[DFT-PBE] intermetallic Li3Cd [Fm-3m]: density of states within about 0.2 eV of the Fermi level = 0.441 states/eV per atom, mean Fermi velocity = 7.897 10⁵ m/s
[DFT-PBEsol] nickeline (NiAs) [P63/mmc], -1% biaxial strain in the (0001) plane: density of states within about 0.2 eV of the Fermi level = 0.528 states/eV per atom, energy relative to the unstrained cell = 2.197 meV/atom, mean in-plane stress, positive in tension = -2.554 GPa
[DFT-PBE] Ag [R-3m]: density of states within about 0.2 eV of the Fermi level = 0.285 states/eV per atom, mean Fermi velocity = 13.03 10⁵ m/s
[SCAN] C15 CaAl2 [Fd-3m]: density of states within about 0.2 eV of the Fermi level = 0.429 states/eV per atom
[DFT-PBEsol] B2 CoSi: density of states within about 0.2 eV of the Fermi level = 0.898 states/eV per atom, spin polarisation near the Fermi level = -52.09 %, largest spin moment on one atom = 0.474 μB
[optB88-vdW] vanadium platinum selenide (VPtSe4) [C2/m], (100) plane strained biaxially by -2.4%: density of states within about 0.2 eV of the Fermi level = 0.420 states/eV per atom, spin polarisation near the Fermi level = 56.82 %, largest spin moment on one atom = 1.239 μB
[DFT-PBE] tin titanium niobium oxide (Sn2TiNbO6) [P4/mmm]: density of states within about 0.2 eV of the Fermi level = 0.280 states/eV per atom
[DFT-PBE] intermetallic RuCo [C2/m], uniaxial [010] strain of +2.25%: density of states within about 0.2 eV of the Fermi level = 1.290 states/eV per atom, mean Fermi velocity = 3.024 10⁵ m/s, spin polarisation near the Fermi level = 6.32 %, largest spin moment on one atom = 1.052 μB, energy relative to the unstrained cell = 5.577 meV/atom, uniaxial stress, positive in tension = 6.405 GPa
[DFT-PBE] SnGe [P63/mmc]: density of states within about 0.2 eV of the Fermi level = 0.520 states/eV per atom, mean Fermi velocity = 9.757 10⁵ m/s, shear modulus (Hill average) = 14.54 GPa, Young's modulus (Hill average) = 39.54 GPa, energy relative to the wurtzite structure = 153.6 meV/atom, Poisson's ratio (Hill average) = 0.360
[LAK] copper zinc selenide (CuZnSe2) [R3m], (0001) plane strained biaxially by +2%, remaining dimensions unchanged: density of states within about 0.2 eV of the Fermi level = 0.527 states/eV per atom, mean Fermi velocity = 4.177 10⁵ m/s
[DFT-PBEsol] HoAs [Fm-3m] (remark: not the ground state): density of states within about 0.2 eV of the Fermi level = 8.500 states/eV per atom, mean Fermi velocity = 0.303 10⁵ m/s, spin polarisation near the Fermi level = -97.25 %, largest spin moment on one atom = 3.677 μB
[DFT (r2SCAN)] intermetallic Ta3W4Ag [Pm], uniaxial [010] strain of +0.5%: density of states within about 0.2 eV of the Fermi level = 0.676 states/eV per atom
[DFT-PBEsol] potassium lanthanum ruthenium oxide (KLaRu2O6) [P4/mmm], (100) plane strained biaxially by -1%: density of states within about 0.2 eV of the Fermi level = 0.628 states/eV per atom, energy relative to the unstrained cell = 2.961 meV/atom, mean in-plane stress, positive in tension = -3.880 GPa
[DFT (LDA)] SnCdSeTe, atomically thin sheet, in the SnGeSeTe lattice: density of states within about 0.2 eV of the Fermi level = 0.174 states/eV per atom
[DFT-PBEsol] HfMoN2 [Pnnm], -1% uniaxial strain along [010]: density of states within about 0.2 eV of the Fermi level = 0.445 states/eV per atom, energy relative to the unstrained cell = 2.255 meV/atom, uniaxial stress, positive in tension = -6.278 GPa
[revTPSS] B2 CoAl [Pm-3m], at 2.5 GPa: density of states within about 0.2 eV of the Fermi level = 0.364 states/eV per atom
[DFT (r2SCAN)] NaEuHfWO6 [F-43m] (remark: doubtful): density of states within about 0.2 eV of the Fermi level = 0.257 states/eV per atom, spin polarisation near the Fermi level = 14.87 %
[DFT-PBEsol] ordered W0.5Mo0.5N [Pmm2], +1.5% [001]/[100] shear strain: density of states within about 0.2 eV of the Fermi level = 0.513 states/eV per atom, energy relative to the unstrained cell = 1.642 meV/atom, shear stress = 3.498 GPa
[DFT (LDA)] C15 SrPd2 [Fd-3m], in the CaPd2 lattice: density of states within about 0.2 eV of the Fermi level = 0.487 states/eV per atom
[DFT-PBEsol] Zr4CN3 [Cmmm]: density of states within about 0.2 eV of the Fermi level = 0.282 states/eV per atom
[revPBE] Ag6InSn [P4/mmm] (remark: doubtful): density of states within about 0.2 eV of the Fermi level = 0.345 states/eV per atom
[rSCAN] W5Co3Pt2 [P4/mmm]: density of states within about 0.2 eV of the Fermi level = 0.599 states/eV per atom
[DFT (LDA)] V2CSi [R-3m] (remark: doubtful: the average over energy may be far from the value at the Fermi level itself, and can even change the other way): density of states within about 0.2 eV of the Fermi level = 0.987 states/eV per atom
[DFT (r2SCAN)] intermetallic CuZr [Pm-3m], (111) plane strained biaxially by +2%, remaining dimensions unchanged (remark: doubtful: the average over energy may be far from the value at the Fermi level itself, and can even change the other way): density of states within about 0.2 eV of the Fermi level = 1.425 states/eV per atom
[r2SCAN+rVV10] intermetallic W6Ag [Fmmm], (100) plane strained biaxially by +1.6%, remaining dimensions unchanged: density of states within about 0.2 eV of the Fermi level = 0.498 states/eV per atom
[DFT-PBEsol] ScGaP [P-62m]: density of states within about 0.2 eV of the Fermi level = 0.388 states/eV per atom
[DFT (LDA)] niobium manganese silicide (Nb2MnSi6) [C222], (001) plane strained biaxially by +3%, remaining dimensions unchanged: density of states within about 0.2 eV of the Fermi level = 0.328 states/eV per atom, spin polarisation near the Fermi level = -28.43 %, largest spin moment on one atom = 0.933 μB
[DFT-PBE] intermetallic HfZrIn [Ima2]: density of states within about 0.2 eV of the Fermi level = 0.889 states/eV per atom
[DFT-PBEsol] bismuth ruthenium oxide (BiRuO3) [R3c]: density of states within about 0.2 eV of the Fermi level = 0.688 states/eV per atom
[DFT (r2SCAN)] Zr2CrB2 [P4/mbm], +3% biaxial strain in the (001) plane (remark: not the ground state): density of states within about 0.2 eV of the Fermi level = 0.576 states/eV per atom, spin polarisation near the Fermi level = -57.57 %, largest spin moment on one atom = 2.126 μB
[DFT-PBEsol] Co4Pt3Pd [Pmmm], at 8 GPa: density of states within about 0.2 eV of the Fermi level = 1.086 states/eV per atom, spin polarisation near the Fermi level = -61.12 %, largest spin moment on one atom = 1.781 μB
[vdW-DF-cx] CsCl-type LuAg: density of states within about 0.2 eV of the Fermi level = 0.529 states/eV per atom, mean Fermi velocity = 6.306 10⁵ m/s